compound, symmetry, system, functional, remark, result
interstitial H near the interface of non-crystalline SiO2 on β-Ga2O3(-201), -, "5.2 Å into the β-Ga2O3 from interface 1, bonded to 1 O at charge +1, bonded to 1 Ga at charge -1", TASK, one site in one model; its depth differs with its charge; the same calculation in HSE06 missed its lab check, defect transition energy (+1/-1) measured upward from the top of the β-Ga2O3 valence band 3.39 eV
a-GaZnO (Ga:Zn = 5:1), -, "O atom (bonded to 3 Ga; 3.04 Å from the defect) at interstitial H (charge -1; as a hydroxyl; nearest metals Zn at 2.5 Å, Ga at 2.5 Å, Ga at 2.5 Å, Ga at 2.6 Å and Ga at 2.8 Å)", r²SCAN, "not checked against measurements; a learned potential made the glass; metals trap two of the electrons; includes a lasting rearrangement of the glass; without the cell's charged background, about 0.2 eV higher per unit of positive charge; with the core hole its sign may differ", initial-state O 1s core-level shift (CLS) from the mean O binding energy in the defect-free film -0.40 eV; initial-state chemical shift of the O 1s XPS binding energy from the same atom's defect-free value -0.09 eV
reaction Al(CH3)(Cp)* → Al(Cp)* + CH3* on Al-terminated Ni2Al3(10-11), -, -, RPBE//rev-vdW-DF2, "the barrier may be too low, as DFT didn't follow the whole path", reaction barrier measured from the adsorbed reactant 0.07 eV
GeSe in non-crystalline form, -, "reaction Ge-Se + H2 → Ge-H + H-Se of one molecule with one Ge-Se bond, reactant complex, one 2.4 Å Ge–Se bond chosen for a low-energy product, attacked Ge bonded to 4 Se, leaving Se bonded to 2 Ge at 94° to the reacting bond", r2SCAN+rVV10, a learned potential made the glass, Bader effective charge of the Ge being attacked 0.97 e; Bader effective charge of the departing Se atom -0.46 e; QTAIM charge of the molecule's attacking H atom -0.03 e; partial charge (Bader) on the transferred H -0.02 e
AlAs (F-43m) with Te on 6.25% of the As sites (1.4×10²¹ cm⁻³), -, "periodic array of neutral dopants, at the undoped r2SCAN lattice, no spin-orbit coupling", TASK on r2SCAN geometries, not checked against measurements, energy shift on doping of the lowest component of the split conduction band minimum -0.425 eV; spectral weight of the lowest CBM-derived level 33 %; conduction band edge shift ΔEc on doping (second-lowest split level) -0.030 eV; spectral weight of the second-lowest CBM-derived level 66 %
the gas-phase abstraction AlH(CH3)2 + CF3 → AlH(CH2)(CH3) + CHF3, -, -, ωB97M-V//ωB97X-D3(BJ), -, Eckart tunnelling factor κ at 100 °C for the highest TS 5.3; Eckart tunnelling factor κ at 200 °C for the highest TS 2.8; Eckart tunnelling factor κ at 300 °C for the highest TS 2; Eckart tunnelling factor κ at 400 °C for the highest TS 1.7
ZrSi2, Cmcm, "He trapped at a vacancy of Zr, He next to 10 Si, including the vacancy's formation, He taken from He gas, removed Zr referred to the pure element", r²SCAN, not checked against measurements, solution energy without ZPE correction 4.45 eV; solution energy E_sol including zero-point energy 4.54 eV
HfO2, Pca21, "Ta on Hf's site next to Zr on Hf's site, charge 0, spin 1/2, about C1 symmetry", DD-PBE0 on HSE06 geometries, the electron may be partly the host's own, total spin population on the Hf atoms 0.05 electrons; total spin population on the O atoms 0.24 electrons; total spin population on the Ta atoms 0.69 electrons; total spin population on the Zr atoms 0.02 electrons
one Sb atom replacing one Sc atom 4.8 Å under the Sc-terminated (010) face of ScSi, -, lattice parameters c < a < b, rev-vdW-DF2, this method missed its lab check on pure metals, "energy change on replacing one scandium atom with antimony drawn from gaseous SbH3 less 3/2 H2, the removed atom going to solid scandium 1.78 eV"
WS2 (tungsten disulfide), -, "W PKA, 2H, PKA with 6 S neighbours, 150 atoms, T = 0 K, r2SCAN+rVV10 lattice, ≈3° from the reverse of one bond vector, 42° from the closest bond vector, θc = 47°, passing 1.3 Å from the S atom 3.8 Å ahead, one run with E_PKA = 20.6 eV", r2SCAN molecular dynamics, -, "t(E_pot,max) 193.2 fs; displacement of the primary knock-on atom from its lattice site at maximum potential energy 3.56 Å; minimum S–S distance reached in the cell 2.47 Å; S–W distance of closest approach in the simulation cell 2.04 Å; minimum W–W distance reached in the cell 2.47 Å"
Ge(111) with a single hydrogen atom chemisorbed on each first-layer germanium atom, -, "etch step (*Ge)GeH3 + HCl(g) → *GeH + GeH3Cl(g) (HCl breaking the last Ge-Ge back bond), in-plane cell area of 1.25 nm²", HSE06-D3(BJ)//r2SCAN+rVV10 with a ωB97M-V cluster correction, not checked against measurements, E_ads of the reactant (negative if bound) -0.14 eV; E_rxn (non-interacting products minus non-interacting reactants) -0.02 eV; energy change on forming the adsorbed products from the separated reactants -0.29 eV; energy required to desorb the volatile reaction product 0.27 eV
pristine aluminum (111) substrate, -, "surface Al atom (bonded to 6 Al, and to Pt of the adsorbate; 0.7 Å above the adsorbate-free surface's top heavy atom) beside the adsorbed product of the step Pt(MeCp)Me3 → Pt(MeCp)Me2* + Me*, surface coverage 0.91 nm⁻²", r2SCAN+rVV10, the product may have lower forms, minimum bond distance r_min(Al–Al) 2.89 Å; maximum Al–Al bond length 2.92 Å; surface–adsorbate Al–Pt bond length 2.44 Å